{"compound": "4H-carborundum", "space_group": "P63mc, no. 186", "system": "gallium substituting for carbon, 4H structure, defect on C_h with net charge +2 and 3 unpaired electrons, carrier scattering not included, mean over crystal directions", "method": "HSE06 (partly with r²SCAN force constants) + T-matrix and Boltzmann transport", "remark": "the same calculation in r2SCAN missed its lab check on dopants that give free carriers; the defect's scattering is probably a little low; leaves out scattering by the defect's spin or reorientation; rough, as it's largely extrapolated to long waves; from a small supercell, whose images affect the defect strongly", "kL (300 K, defect conc. 1e21 cm⁻³) [W/m-K]": 61.2}
{"compound": "bixbyite diindium trioxide", "system": "aluminum substituting for indium, In(S6) site, charge q = 0, n_def = 1e20 cm⁻³", "method": "PBEsol (partly with r²SCAN force constants) + T-matrix and Boltzmann transport", "remark": "the same calculation in r2SCAN missed its lab check", "phonon thermal conductivity at 300 K with mean free paths limited to 20 nm by boundary scattering [W/m-K]": 3.44, "phonon thermal conductivity at 300 K with mean free paths limited to 100 nm by boundary scattering [W/m-K]": 5.73, "phonon thermal conductivity at 300 K with mean free paths limited to 1000 nm by boundary scattering [W/m-K]": 9.63}